Hg5S2Se3 (space group R3m), on the lattice of Cd5S2Se3 by M08-HX => theoretical smallest direct gap 2.240 eV